Calculated properties

hybrid DFT (HSE06) gives a complex of a H interstitial defect and a Ge dopant on a Si site in 4H-SiC (4H polytype, charge 0, spin 1/2, on the quasi-cubic site of Si, about Cs symmetry, nucleus: C with 4 Si at 1.89 to 1.91 Å and 1 H at 2.09 Å, 2.09 Å from the atom with the most spin) (remark: this charge is never the stable one) a smallest-magnitude principal value of the ¹³C hyperfine tensor of 14.5 MHz, a ¹³C hyperfine principal value A2 (intermediate in magnitude) of 14.5 MHz, a principal ¹³C hyperfine coupling constant of largest magnitude of 28.6 MHz and a core-polarization contribution to the ¹³C isotropic hyperfine coupling constant of -4.01 MHz. hybrid DFT (HSE06) gives interstitial C next to interstitial C in C (space group Fd-3m) (charge -1, spin 1/2, about C1 symmetry, nucleus: C with 3 C at 1.28 to 1.41 Å, part of the defect, 2.36 Å from the atom with the most spin) a smallest-magnitude principal value of the ¹³C hyperfine tensor of 1.39 MHz, a ¹³C hyperfine principal value A2 (intermediate in magnitude) of 2.27 MHz, a principal ¹³C hyperfine coupling constant of largest magnitude of 3.78 MHz and a core-polarization contribution to the ¹³C isotropic hyperfine coupling constant of 0.74 MHz.